[r2SCAN+rVV10] AlPSe₃S (P1): Se a-axis RMS displacement at 298 K = 0.104 Å, root-mean-square displacement of selenium atoms along b at 298 K = 0.117 Å, rms vibrational amplitude of selenium in the c direction at 298 K = 0.123 Å, S a-axis RMS displacement at 298 K = 0.120 Å, root-mean-square displacement of sulfur atoms along b at 298 K = 0.101 Å, rms vibrational amplitude of sulfur in the c direction at 298 K = 0.098 Å
[r2SCAN+rVV10] InAlSe₃ (Cmc2₁): Se a-axis RMS displacement at 298 K = 0.105 Å, root-mean-square displacement of selenium atoms along b at 298 K = 0.117 Å, rms vibrational amplitude of selenium in the c direction at 298 K = 0.107 Å
[r2SCAN+U] AlTi₂VO₆ (P1): V a-axis RMS displacement at 298 K = 0.060 Å, root-mean-square displacement of vanadium atoms along b at 298 K = 0.060 Å, rms vibrational amplitude of vanadium in the c direction at 298 K = 0.060 Å, O a-axis RMS displacement at 298 K = 0.068 Å, root-mean-square displacement of oxygen atoms along b at 298 K = 0.068 Å, rms vibrational amplitude of oxygen in the c direction at 298 K = 0.069 Å